First-principles data

Formula & Space group & System & Theory & Remark & Result \\
\hline
Ti$_2$LaKO$_6$ & P4/mmm & Ba substitutional on La (Ba$_\text{La}$), 1 in 4 & HSEsol & doubtful & net spin magnetic moment per cell 0.000 μB; maximum site-projected spin moment 0.000 μB \\
Si$_5$C & I$\bar{4}$m2 & neutral Cu interstitial (Cu$_\text{i}$), 30-atom cell & DFT-LDA & - & electronic DOS in a window of about ±0.4 eV centered on the Fermi energy 0.155 states/eV per atom \\